Formula	Space group	Case	Functional	Remark	Result
ordered MnSe0.5Te0.5	P-6m2	-	optB88-vdW	-	mean atomic volume 21 A^3/atom
AgAu4Pd	P-6m2	at 6 GPa	DFT-PBEsol	-	lattice constant a 4.562 Å; unit-cell parameter c 5.465 Å; ρ_calc 16.89 g/cm3; mean nearest-neighbour (NN) spacing 2.662 Å; d_min(Pd–first shell) 2.634 Å; maximum distance from Pd to its first-shell neighbors 2.964 Å
ZrBeSi	P63/mmc	+1.5% biaxial strain in the (10-10) plane	WC	-	mean atomic volume 15 A^3/atom
Sb2STe2	-	sheet, -0.75% biaxial strain in its plane	hybrid DFT (HSE06)	-	calculated VBM–CBM gap 1.2 eV
ordered Sn0.5Si0.5O2	C2	-1.2% biaxial strain in the (010) plane	MACE-MPA-0+D3(BJ) (machine-learned potential)	-	mean atomic volume 18 A^3/atom
ordered RuGe0.75Si0.25	R3	+1% biaxial strain in the (0001) plane	DFT-PBE	doubtful: the gap is so narrow that the bands may be crossed or inverted	calculated minimum vertical band gap 0.234 eV
ordered Cs2Zn0.5Hg0.5Cl4	Pm	-	DFT-PBEsol	doubtful	hole effective mass m_h* harmonically averaged over directions 1.273 mₑ
ordered Cd0.25Zn0.75S0.75Se0.25	R3m	-	DFT-PBEsol	-	ε_s 10